First-principles data

Ag1 Al3 Cu4 (No. 51), neutral silver on the aluminum site (Ag(Al)) (site 1 of 3), supercell size: 32 atoms by DFT-r2SCAN → DOS within ~0.4 eV of EF 0.225 states/eV per atom
Pd2 Pt1 Zr1 (No. 123) by r2SCAN+SOC (remark: doubtful: the average over energy may be far from the value at the Fermi level itself, and can even change the other way) → DOS within ~0.4 eV of EF 0.444 states/eV per atom
Mo1 Se4 Ta1 (No. 51), sulfur on the selenium site (S(Se)) (next to 2 Mo and 1 Ta), sublattice concentration 1/16 by rVV10 → DOS within ~0.4 eV of EF 0.584 states/eV per atom
Ag1 In4 Ni1 (No. 123) by DFT (LDA) → DOS within ~0.4 eV of EF 0.417 states/eV per atom
Al4 Pt2 Ta1 Ti1 (No. 25), neutral platinum vacancy (V(Pt)) (next to 6 Al, 2 Pt, 2 Ta and 2 Ti), supercell size: 32 atoms by DFT-PBEsol → DOS within ~0.4 eV of EF 0.666 states/eV per atom
Au12 In1 Si1 (No. 148) by DFT (LDA) → DOS within ~0.4 eV of EF 0.279 states/eV per atom
Ir1 Si1 Ti1 (No. 62), tin on the iridium site (Sn(Ir)), sublattice concentration 1/8 by DFT-HSE06 → DOS within ~0.4 eV of EF 0.394 states/eV per atom
Mn8 Nb1 Ru3 (No. 156), neutral manganese vacancy (V(Mn)) (site 1 of 4), supercell size: 36 atoms by SCAN+rVV10 → DOS within ~0.4 eV of EF 1.072 states/eV per atom
Mg1 N5 Ti4 (No. 71) by DFT-r2SCAN → DOS within ~0.4 eV of EF 0.308 states/eV per atom
Ca1 Ge6 Mn4 (No. 121) by vdW-DF-C09 → DOS within ~0.4 eV of EF 0.708 states/eV per atom, spin polarisation near the Fermi level -35.13 %, maximum local spin moment 1.456 Bohr magnetons
Co2 In4 La3 (No. 143), zinc on the indium site (Zn(In)) (next to 3 In and 6 La), sublattice concentration 1/12 by DFT (LDA) (remark: doubtful: the result may owe much to the strain of another method's geometry) → DOS within ~0.4 eV of EF 0.839 states/eV per atom
Ir1 Zr3 (No. 223) by MS2 → DOS within ~0.4 eV of EF 1.202 states/eV per atom
Ga1 Ir1 Zr4 (No. 124), neutral gallium vacancy (V(Ga)), supercell size: 24 atoms by r2SCAN+SOC → DOS within ~0.4 eV of EF 1.122 states/eV per atom
PuCo2Si2 (Fmmm), neutral Si vacancy, 30-atom cell by DFT-PBEsol → DOS within ~0.4 eV of EF 1.813 states/eV per atom, spin polarisation near the Fermi level -1.06 %, net spin magnetisation per cell 0.392 Bohr magnetons, maximum local spin moment 4.615 Bohr magnetons
Ta2Mo3CrC6 (P3m1) by r2SCAN-L → DOS within ~0.4 eV of EF 0.456 states/eV per atom
SrZnSn (P63/mmc), Al substituting for Zn, 1 in 8 by DFT-r2SCAN → DOS within ~0.4 eV of EF 0.311 states/eV per atom
D019 Ti3Sn (P63/mmc) by DFT-r2SCAN → DOS within ~0.4 eV of EF 1.104 states/eV per atom
Au1 Mg2 (No. 62), neutral magnesium interstitial (Mg(i)), supercell size: 24 atoms by v2-sregTM → DOS within ~0.4 eV of EF 0.308 states/eV per atom
Ca1 La1 Pt4 (No. 216), neutral platinum vacancy (V(Pt)), supercell size: 24 atoms by DFT (LDA) → DOS within ~0.4 eV of EF 0.597 states/eV per atom
Au4 Ga3 La2 Si1 (No. 115), neutral interstitial nitrogen atom (N(i)), supercell size: 30 atoms by DFT-PBEsol → DOS within ~0.4 eV of EF 0.456 states/eV per atom
Co2Pd9Au (P4/mmm), Fe substituting for Co, 1 in 8 by DFT-PBEsol → DOS within ~0.4 eV of EF 1.249 states/eV per atom, spin polarisation near the Fermi level -47.59 %, net spin magnetisation per cell 28.76 Bohr magnetons, maximum local spin moment 3.290 Bohr magnetons
Pd2 Sb1 Ti1 (No. 123), germanium on the antimony site (Ge(Sb)), sublattice concentration 1/8 by rMS-RPBEl → DOS within ~0.4 eV of EF 0.678 states/eV per atom
Ir1 O5 Sr1 Zn1 (No. 15), cadmium on the zinc site (Cd(Zn)), sublattice concentration 1/4 by HSEsol → DOS within ~0.4 eV of EF 0.009 states/eV per atom, net spin magnetisation per cell 12 Bohr magnetons, maximum local spin moment 1.349 Bohr magnetons
Sc5 Si3 (No. 193), indium on the scandium site (In(Sc)) (8-fold site), sublattice concentration 1/30 by rVV10 → DOS within ~0.4 eV of EF 0.695 states/eV per atom
Hf2 Nb1 S10 Zr2 (No. 156) by r2SCAN+D3(BJ) → DOS within ~0.4 eV of EF 0.202 states/eV per atom
ScIrAu2 (P4/mmm), neutral H interstitial, 32-atom cell by DFT (LDA) → DOS within ~0.4 eV of EF 0.209 states/eV per atom
Al2 B6 Fe6 Ga1 (No. 12) by rMS-RPBEl → DOS within ~0.4 eV of EF 0.253 states/eV per atom, spin polarisation near the Fermi level 8.88 %, maximum local spin moment 1.521 Bohr magnetons
ZrIrSn (P-62c), Pt substituting for Ir (10-fold site), 1 in 12 by DFT-PBEsol → DOS within ~0.4 eV of EF 0.365 states/eV per atom
body-centered cubic tungsten by DFT-r2SCAN → DOS within ~0.4 eV of EF 0.433 states/eV per atom
Ag6 Al1 Mg1 (No. 123) by DFT-r2SCAN → DOS within ~0.4 eV of EF 0.269 states/eV per atom
CsRbHgF6 (P3m1), neutral Li interstitial, 27-atom cell by DFT-r2SCAN → DOS within ~0.4 eV of EF 0.583 states/eV per atom
Ge1 Hf2 Sb1 (No. 194), neutral antimony on the germanium site (Sb(Ge)), supercell size: 32 atoms by DFT-r2SCAN → DOS within ~0.4 eV of EF 0.423 states/eV per atom